[SevenNet-l3i5 (machine-learned potential)] (1 0 1)-oriented PdTl2Br2Cl4 surface (space group I4/mmm), 11.3 Å slab: surface energy γ = 0.02 J/m2
[PET-OMat-S (machine-learned potential)] Rb2SrSnTe4 (space group I-42m), (100) surface, 13.0 Å film: surface energy γ = 0.13 J/m2
[DFT-r2SCAN] (1 1 0)-oriented In2AlAs3 surface (space group C2221), 5.6 Å slab (remark: doubtful: it includes the strain energy of another functional's geometry): surface energy γ = 0.79 J/m2
[vdW-DF-C09] (1 0 0)-oriented Co2PdSi2 surface (space group P4/mbm), 9.9 Å slab (remark: doubtful: it includes the strain energy of another functional's geometry): surface energy γ = 2.79 J/m2
[SG4] (11-20)-oriented NiAs-type NbS surface, 6.5 Å slab (remark: doubtful: it includes the strain energy of another functional's geometry): surface energy γ = 1.28 J/m2
[MACE-MPA-0 (machine-learned potential)] (1 1 0)-oriented HfRhCoGa surface (space group F-43m), 6.5 Å slab: surface energy γ = 1.68 J/m2
[DFT-HSE06] (1 0 0)-oriented orthorhombic SrCuO2 surface, 8.9 Å slab (remark: doubtful: it includes the strain energy of another functional's geometry): surface energy γ = 1.00 J/m2
[DFT-r2SCAN] (0001)-oriented InAu3Sn3 surface (space group R-3), 11.9 Å slab: surface energy γ = 0.38 J/m2
[DFT-PBEsol] Fe5Pt2PdNi2 (space group P4/mmm), (110) surface, 3.7 Å film: surface energy γ = 2.42 J/m2
[WC] (10-11)-oriented alpha-Ti surface, 19.8 Å slab (remark: doubtful: it includes the strain energy of another functional's geometry): surface energy γ = 2.08 J/m2; vs measured: Ti (P63/mmc): mean surface energy 1.7 J/m²
[PET-OMat-S (machine-learned potential)] (1 0 0)-oriented CaGa2SiN4 surface (space group I-42m), 9.8 Å slab: surface energy γ = 2.03 J/m2
[DFT-PBEsol] (1 1 0)-oriented WPd8 surface (space group I4/mmm), 17.4 Å slab: surface energy γ = 1.79 J/m2
[SOGGA] (0 0 1)-oriented ScPdGa surface (space group Pnma), 7.5 Å slab (remark: doubtful: it includes the strain energy of another functional's geometry): surface energy γ = 2.00 J/m2
[DFT-PBEsol] (1 1 0)-oriented Mg3Sc4Cu surface (space group P4/mmm), 6.9 Å slab: surface energy γ = 1.21 J/m2
[DFT (LDA)] Mg3Ga2Al (space group Ibam), (010) surface, 21.3 Å film (remark: doubtful: it includes the strain energy of another functional's geometry): surface energy γ = 0.82 J/m2
[SOGGA] (0 1 0)-oriented Ca2Zn3Al surface (space group Cm), 4.5 Å slab (remark: doubtful: it includes the strain energy of another functional's geometry): surface energy γ = 1.05 J/m2